Q: What does r²SCAN give for PtRhF6 in P-1, No. 2?
A: The calculated band gap is 0.68 eV.

Task: estimate the HSE06 result for NaHCl2 in R-3m, No. 166.
Answer: calculated band gap 6.80 eV

Q: What does HSE06 give for NH3 in P213?
A: The calculated band gap is 6.25 eV.

Task: estimate the r2SCAN+rVV10 result for OsO2F3 in Pc, No. 7.
Answer: calculated band gap 0.97 eV

Task: estimate the HSE06 result for Ge3TeSe2 in P3m1.
Answer: calculated band gap 0.69 eV

Q: What does HSE06 give for Rb3TlAc2O6 in C2/m, No. 12?
A: The calculated band gap is 2.72 eV.

Q: What does HSE06 give for Mg14NiVO16 in Pmmm, No. 47?
A: The calculated band gap is 2.81 eV.

Task: estimate the HSE06 result for Ce3NbO4S3 in Pbam, No. 55.
Answer: calculated band gap 2.76 eV